Crystal, Symmetry, System, Theory, out-of-plane strain normal to (0001) [%]
Mo4Cr2CN5, P3m1, -3.6% biaxial strain in the (0001) plane, DFT-PBEsol, 2.261
Ba₃WO₆ (tribarium tungstate), R3̄, +1.6% equibiaxial strain in (0001), DFT-r2SCAN, -2.002
TaVN₂ (tantalum vanadium nitride), P6̄, -2% equibiaxial strain in (0001), DFT-PBE, 0.990
intermetallic MgZn, P6₃/mmc, +1% equibiaxial strain in (0001), DFT-PBEsol, -0.962
LiCaP, P-62m, -1% biaxial strain in the (0001) plane, DFT-PBEsol, 0.461
CuAlC₂O₆, R3̄, +0.75% equibiaxial strain in (0001), DFT-PBEsol, -0.697
HgZnSe₂ (mercury zinc selenide), R3m, -1% equibiaxial strain in (0001), DFT-PBEsol, 0.808
Hf₃CN₂, P3̄m1, +0.8% equibiaxial strain in (0001), DFT-PBE, -0.498